[PBEsol ΔSCF on HSE06 geometries] SiO2 on the Si3N4 substrate, N atom (bonded to 3 Si at 1.71 to 1.78 Å; 3.4 Å from the defect's centre; 3.7 Å into the amorphous Si3N4 from the interface) at an N vacancy (charge -3; 5.8 Å into the amorphous Si3N4 from the interface) in a stack (remark: atoms' shifts narrowly missed their lab check; one small model of the interface; atoms move off their sites): final-state (screening) part of the N 1s shift (relative to the mean line inside the amorphous Si3N4 without the defect) = -0.05 eV